Crystal, Symmetry, System, Functional, Remark, Result
InAg4, R-3m, "(10-11) face, 10.3 Å film", DFT-PBEsol, -, work function 4.15 eV
Ta2Ni3, P4/nmm, "(100) surface, 4.7 Å film", DFT (r2SCAN), -, average distance from each atom to its closest neighbor 2.491 Å; separation of the film's two opposite outermost atomic planes 2.943 Å; minimum distance between any two atoms 2.468 Å
TaSSe, R3m, "isolated sheet, 1 layer", PET-OMat-S (machine-learned potential), doubtful: it includes the strain energy of another functional's geometry, formation energy from the elements -0.94 eV per atom
Pt6In8Si, R-3, -, r²SCAN+SOC, -, mean density of states in a window of roughly ±0.4 eV centred on E_F 0.238 states/eV per atom
SnAg2Au9, P4/mmm, -, r²SCAN+SOC, -, mean density of states in a window of roughly ±0.4 eV centred on E_F 0.335 states/eV per atom
Co3MoNb3, P6mm, -, DFT (LDA), -, average volume per atom 13.6 Å^3/atom
CuCoSr2P2, P-6m2, "V_{P}× defect (next to 3 Cu), 24-atom cell", r²SCAN+rVV10, -, mean density of states in a window of roughly ±0.4 eV centred on E_F 0.468 states/eV per atom; near-E_F spin polarization -49.33 %; largest on-site spin moment 1.288 μB
HfTiNbN3, P3m1, "(11-20) surface, 6.2 Å film", BLYP, doubtful: it includes the strain energy of another functional's geometry, surface formation energy 2.05 J m-2
Pt9Mg2Sb, P4/mmm, "Cd_{Mg} defect, 1 in 8", r²SCAN+SOC, doubtful: it includes the strain energy of another functional's geometry, substitution energy E_sub 1.61 eV
rock-salt ScSe, Fm-3m, "(110) surface, 15.3 Å film", BEEF-vdW, -, mean density of states in a window of roughly ±0.2 eV centred on E_F 0.747 states/eV per atom
Mg2NiBr6, C2/m, "sheet, 1 layer", r²SCAN+D3(BJ), -, harmonic mean of the directional hole effective masses 0.867 m₀; largest on-site spin moment 1.553 μB
double perovskite NbInSr2O6, P2_1/c, "Zr_{Nb} defect, 1 in 4", hybrid DFT (HSE06), -, calculated max. energy gap near E_F 4.932 eV; calculated energy gap between occupied and unoccupied states 0.000 eV; net spin magnetic moment per cell 1 μB; largest on-site spin moment 0.135 μB
NbIrNi4, F-43m, "neutral Ir-on-Nb antisite, 24-atom cell, from the pure elements", DFT (r2SCAN), doubtful: it includes the strain energy of another functional's geometry, ΔE_f 2.04 eV
PdNiGe, P4/nmm, "neutral N interstitial, 24-atom cell, from the pure elements", SevenNet-l3i5 (machine-learned potential), doubtful, ΔE_f 2.13 eV
KHg2AlS4, I222, -, PET-OMAD-S (machine-learned potential), -, bulk modulus 24 GPa
Ni6Au5PdCo2, C2, -, PET-OMat-S (machine-learned potential), -, average volume per atom 13.8 Å^3/atom
Sc3Fe7Ga2, C2/m, -, DFT-PBEsol, -, mean density of states in a window of roughly ±0.4 eV centred on E_F 0.833 states/eV per atom; near-E_F spin polarization -6.71 %; largest on-site spin moment 1.782 μB
U3HfN4, Pm-3m, -, LDA (VWN), -, mean density of states in a window of roughly ±0.4 eV centred on E_F 1.473 states/eV per atom; near-E_F spin polarization 19.03 %; largest on-site spin moment 0.489 μB
Pd2Nb, -, "(010) surface slab, about 10 Å thick, with Ni for the outermost Pd", DFT-PBEsol, -, work function 4.30 eV
VBiO4, Pnna, "v_{O}× defect (3-fold site), 48-atom cell, from the pure elements", hybrid DFT (HSE06), -, ΔE_f 3.58 eV
FeReP, Pnma, -, DFT-PBEsol, without LO-TO splitting, highest-frequency Γ mode without LO–TO splitting 488 cm-1
Hg4S3Se, P3m1, -, DFT (r2SCAN), -, lattice parameter along the a axis 4.235 Å; unit-cell parameter c 27.73 Å
GaRuZrSc, P4mm, "(110) face, 4.6 Å film", DFT (r2SCAN), -, average distance from each atom to its closest neighbor 2.689 Å; separation of the film's two opposite outermost atomic planes 2.365 Å; minimum distance between any two atoms 2.577 Å
LaRuRhAs2, I-4m2, "neutral La vacancy, 25-atom cell", DFT-PBEsol, -, mean density of states in a window of roughly ±0.4 eV centred on E_F 0.530 states/eV per atom
ZrSiO4, I4_1/amd, "Na_{Si} defect, 1 in 6", DD-RSH-CAM, -, calculated energy gap between occupied and unoccupied states 0.000 eV; net spin magnetic moment per cell 3 μB; largest on-site spin moment 1.009 μB
Ti2Sr3O6, I4/mmm, "(101) face, 7.6 Å film", hybrid DFT (HSE06), -, mean density of states in a window of roughly ±0.2 eV centred on E_F 0.368 states/eV per atom
In2AuNa3, Fd-3m, "In_{Au}× defect, 24-atom cell", GAM, -, mean density of states in a window of roughly ±0.4 eV centred on E_F 0.381 states/eV per atom
Ga2MnMo3C2, P3m1, "(11-20) face, 7.5 Å film", SOGGA, -, net spin moment 0.11 Bohr magnetons per atom
Sr4SbBr5, C2/m, "(100) face, 9.2 Å film", DFT (r2SCAN), -, surface formation energy 0.17 J m-2
Pb3La5Se, P6_3/mcm, "Se_{i}× defect, 36-atom cell", HISS, -, mean density of states in a window of roughly ±0.4 eV centred on E_F 0.466 states/eV per atom
MgCa2Li4Si2N6, C2/m, "Bi_{Si} defect, 1 in 4", hybrid DFT (HSE06), -, calculated energy gap between occupied and unoccupied states 1.447 eV; net spin magnetic moment per cell 1 μB; largest on-site spin moment 0.257 μB
La2Sc, R32, "(10-10) surface, 7.1 Å film", HSE12s+SOC, -, calculated bandgap energy 0.00 eV